Compound & Symmetry & Case & Method & Frequency of the highest magnons at 300 K [THz] & Width of the highest magnons' line at 300 K [THz] & Néel temperature that the spin dynamics takes [K] \\
\hline
SrYCuFeO₅ & P4mm & couplings: orders-hse06, transition: Néel, kelvin: 300 & UppASD on a fit to orders in HSE06 & 76.0 & 4.0 & 686 \\
RbAgFeF₆ & I-4m2 & couplings: orders-hse06, transition: Néel, kelvin: 300 & UppASD on a fit to orders in HSE06 & 65.2 & 6.4 & 598 \\